{"formula": "rhombohedral Zr2MnIr3 intermetallic", "sg": "R-3m, #166", "xc": "r2SCAN", "largest atomic moment [μB]": 3.21, "magnetisation [T]": 0.00, "size of the spin polarisation at Fermi level [%]": 0.00, "lead of parallel spins over the best other order [meV per magnetic atom]": -39}
{"formula": "monoclinic BiGa8Ge3Br32", "sg": "C2/m, #12", "xc": "rev-vdW-DF2", "remark": "the magnetic order is undecided", "largest atomic moment [μB]": 0.33, "magnetisation [T]": 0.01}
{"formula": "SrGdBi", "sg": "I4/mmm", "xc": "r²SCAN+rVV10", "largest atomic moment [μB]": 7.66, "magnetisation [T]": 0.93, "size of the spin polarisation at Fermi level [%]": 39, "lead of parallel spins over the best other order [meV per magnetic atom]": 8}
{"formula": "CrAs", "sg": "F-43m", "xc": "r2SCAN", "largest atomic moment [μB]": 3.07, "magnetisation [T]": 0.78, "size of the spin polarisation at Fermi level [%]": 100, "lead of parallel spins over the best other order [meV per magnetic atom]": 258.5, "measured": "saturation magnetisation = 0.704 T (zincblende); CrAs (phase not stated): ordered moment = 1.7 μB (for Cr, helimagnetic, ambient pressure, neutron diffraction)"}
{"formula": "hexagonal GdCu2 intermetallic", "sg": "P6/mmm, #191", "xc": "r2SCAN", "largest atomic moment [μB]": 7.12, "magnetisation [T]": 0.00, "size of the spin polarisation at Fermi level [%]": 0.00, "lead of parallel spins over the best other order [meV per magnetic atom]": -12}
{"formula": "monoclinic CoTeO4", "sg": "P2_1/c, #14", "xc": "r²SCAN+U", "largest atomic moment [μB]": 2.62, "magnetisation [T]": 0.00, "lead of parallel spins over the best other order [meV per magnetic atom]": -12}
{"formula": "tetragonal LiEu2Mg intermetallic", "sg": "P4/mmm, #123", "xc": "r²SCAN+rVV10", "largest atomic moment [μB]": 7.08, "magnetisation [T]": 0.00, "size of the spin polarisation at Fermi level [%]": 0.00, "lead of parallel spins over the best other order [meV per magnetic atom]": -46}
{"formula": "trigonal lead iridium oxide PbIr2O6", "sg": "P-31m, #162", "xc": "r2SCAN", "largest atomic moment [μB]": 0.43, "magnetisation [T]": 0.19, "size of the spin polarisation at Fermi level [%]": 67, "lead of parallel spins over the best other order [meV per magnetic atom]": 5}
{"formula": "orthorhombic CrCo6Ga5 intermetallic", "sg": "Cmmm, #65", "xc": "r2SCAN", "largest atomic moment [μB]": 2.28, "magnetisation [T]": 0.00, "size of the spin polarisation at Fermi level [%]": 0.00, "lead of parallel spins over the best other order [meV per magnetic atom]": -9}
{"formula": "hexagonal Nb2Ni3Ga intermetallic", "sg": "P6_3/mmc, #194", "xc": "r2SCAN", "largest atomic moment [μB]": 0.55, "magnetisation [T]": 0.38, "size of the spin polarisation at Fermi level [%]": 42, "lead of parallel spins over the best other order [meV per magnetic atom]": 14}
{"formula": "cubic WSi15F64", "sg": "P-43m, #215", "xc": "rev-vdW-DF2", "remark": "the magnetic order is undecided", "largest atomic moment [μB]": 0.80, "magnetisation [T]": 0.02}
{"formula": "cubic Pr3Ni6Ga2 intermetallic", "sg": "Im-3m, #229", "xc": "r2SCAN", "remark": "4f moments left out", "largest atomic moment [μB]": 0.04, "magnetisation [T]": 0.03, "size of the spin polarisation at Fermi level [%]": 13}